| formula | space group | case | functional | remark | result |
|---|---|---|---|---|---|
| perovskite-phase SrHfO<sub>3</sub> with 1 magnesium substituted for hafnium and 1 oxygen vacancy for every 8 formula units | - | lowest in energy of the arrangements tried, cell shape and volume relaxed, space group P1 | r²SCAN+rVV10 | not checked against measurements | fraction of O character at the top of the valence band 0.94; Hf-projected weight of the conduction band edge 0.34; O-projected weight of the conduction band edge 0.33; Sr-projected weight of the conduction band edge 0.29 |
| nucleophilic cleavage of the Si–Br bond in SiH<sub>2</sub>(SiH<sub>3</sub>)–Br (a cluster model for Si following a halogen etch) by the F⁻ anion in aqueous media | - | associative pathway, 3 additional explicit waters, etchant concentration 1 mol/L | ωB97M-V/C-PCM//B3LYP-D4 | this method missed its lab check; rough, as its top isn't a saddle | ΔG‡ at 25 °C (maximum rise in G from the reactants or any prior minimum) 35.1 kJ mol⁻¹; log10 of the reaction rate per bond in 1/s from the Eyring equation at 25 °C with 1 M etchant 6.6 |
| the aqueous conversion of [Sb(C2H4NO2)(OH)2(H2O)] (roughly square pyramidal, singlet, ligand bound by 1 amine N and 1 carboxyl O) to [Sb(C2H5NO2)(OH)3] (seesaw, singlet, ligand bound by 1 carboxyl O, protonated at amine N) | - | balanced by liquid water; ligand, in any protonation state: glycinate | r²SCAN-D4/SMD//B3LYP-D4 with no outer waters | not checked against measurements | standard Gibbs free energy change at 25 °C -9.8 kJ mol⁻¹ |
| gas-phase reaction Ta(NtBu)(OiPr)3 → Ta(NtBu)(OiPr)2 + OiPr | - | - | ωB97M-V//PBE0-D3(BJ) | not checked against measurements | bond dissociation enthalpy, ΔH_298 483.3 kJ mol⁻¹; ΔG<sub>rxn</sub> at 298 K and 1 bar 415 kJ mol⁻¹; ΔG<sub>rxn</sub> at 500 K and 1 bar 367 kJ mol⁻¹; ΔG<sub>rxn</sub> at 700 K and 1 bar 320 kJ mol⁻¹ |
| the reaction Ta(NH)* → TaN* + H* on N-terminated ε-TaN(10-11) | - | - | harmonic transition-state theory on rev-vdW-DF2 | this method missed its lab check on barriers | log10 k<sub>fwd</sub> (s⁻¹) at 200 °C 4.5; log10 k<sub>fwd</sub> (s⁻¹) at 300 °C 6.0; log10 k<sub>fwd</sub> (s⁻¹) at 400 °C 7.0; log₁₀(k_−1/s⁻¹), reverse step, per site with θ = 1 for each reacting adsorbate, T = 300 °C -1.6 |
| a-InGaZnO<sub>4</sub> | - | Zn atom (bonded to 5 O; 3.68 Å from the defect) at an O vacancy (charge +2; the missing O was bonded to 2 In and 2 Ga; nearest metals Ga at 2.2 Å, In at 2.3 Å, Ga at 2.3 Å, In at 2.7 Å and Zn at 3.0 Å) | LAK on r²SCAN geometries | such values missed their lab check; a learned potential made the glass; includes a lasting rearrangement of the glass | ⁶⁷Zn quadrupole coupling C_Q (eQV_zz/h) 21.8 MHz |
| 4H-silicon carbide | - | substitutional Ir impurity at the Si site (IrSi), Si(h) site, total magnetization 2 μ_B (q = -1) and 3 μ_B (q = -2) | DD-r²SCAN | such values missed their lab check | emission linewidth at 0 K for hole capture by the -2 charge state 0.37 eV |
| Mo(CO)₅/Mo(111) | - | - | rev-vdW-DF2 | some starts fell apart, so it may be short-lived | minimum Mo-Mo bond length between adsorbate and surface 2.77 Å; minimum adsorbate–surface C–Mo distance 2.01 Å; minimum adsorbate–surface O–Mo distance 2.16 Å; r<sub>max</sub>(Mo–C), adsorbate-internal bonds 2.55 Å; r<sub>max</sub>(C–O), adsorbate-internal bonds 1.32 Å |
| 1,2,4-triazole adsorbed on bare α-MoO3(010) | - | non-dissociative adsorption, θ = 0.77 nm⁻² | rev-vdW-DF2//r²SCAN+rVV10 | - | electronic adsorption energy ΔE<sub>ads</sub>, exothermic negative -0.30 eV |
| dissociation of adsorbed CHCHCHCHCC into adsorbed CCHCHCHCC and H on Cu(111) | - | - | RPBE//rev-vdW-DF2 | not checked against measurements | reaction energy with each species adsorbed separately 0.13 eV |
| the gas-phase dissociative electron attachment e⁻ + Ta(O)Me3 → Ta(O)Me2⁻ + CH3 | - | - | CCSD(T)//ωB97X-D3(BJ) | not checked against measurements | E<sub>th</sub> (thermochemical, 0 K) 2.25 eV |
| reaction HF + Si(OH)(NHSiH<sub>3</sub>)<sub>3</sub> → SiH<sub>3</sub>(NH<sub>2</sub>) + SiF(OH)(NHSiH<sub>3</sub>)<sub>2</sub> in aqueous solution | - | 1 M undissociated species in pure water, implicit solvent only | PBE0-D3(BJ)/SMD//B3LYP-D4 | checked against only a few measurements; the continuum hydrates HF too weakly | reaction free energy at 25 °C -68.6 kJ mol⁻¹ |
| bare TiN(100) | - | Mo(C6H6)2 adsorbed on a full inhibitor layer of butanethiol (bound by BuSH → C4H9S* + ½ H2; 5.6 per nm²), 1.78 nm² cell, gas at 10 Pa | transition-state theory on optB88-vdW//r²SCAN+rVV10 | not checked against measurements; a structure isn't fully relaxed; its electronic state is in doubt; the reference layer relaxed to a lower form; with estimated vibrations | common logarithm of the fraction of sites occupied by the intact molecule at equilibrium at 250 °C, disregarding reactions -8.9 |
| elementary step BH<sub>2</sub>N(C(CH<sub>3</sub>)(NCH<sub>3</sub>))(CH<sub>3</sub>)* → BH<sub>2</sub>* + Me-amd* on the (111) surface of rhodium | - | Me-amd: N,N'-dimethylacetamidinate | rev-vdW-DF2 | - | r(B···N) of the scissile bond in the transition structure 2.25 Å; ν<sub>imag</sub> of the transition state (magnitude, slab frozen) 213 cm-1; net atomic Bader charges summed over the adsorbate in the transition state -0.11 e; E<sub>ZPE</sub>(TS) − E<sub>ZPE</sub>(IS) -0.05 eV |
| a-ZrO<sub>2</sub>/a-Al<sub>2</sub>O<sub>3</sub> interface with a nearby oxygen vacancy | - | 1.8 Å deep in the a-ZrO<sub>2</sub> layer measured from interface 1, bonded to 4 Zr | DFT (r2SCAN) | one site in one model; shallow levels aren't counted; a lower structure may be missing | thermodynamically stable charge state with E<sub>F</sub> at the valence band maximum of amorphous ZrO<sub>2</sub> 2 e; q at E<sub>F</sub> = E<sub>CBM</sub> of amorphous ZrO<sub>2</sub> 0.00 e |
| CaCu | P21/m | r2SCAN structure, axes b < a < c | PBEsol + Boltzmann transport with a constant relaxation time | the same calculation in r2SCAN missed its lab check on Hall coefficients for a constant mean free path; so anisotropic that a polycrystal's value can lie far from the mean | ordinary ⟨R<sub>H</sub>⟩ (295 K, B → 0, orientation average) -2.23 ×10⁻¹⁰ m³/C |